First-principles data

CuAl2 [I4/mcm], Mn-N pair (Mn on Cu's site and interstitial N), θ phase structure, 96-site supercell, 5.69 Å apart, sharing no host neighbours, N beside 4 Al | r²SCAN | shortest N-Al interatomic distance 1.88 Å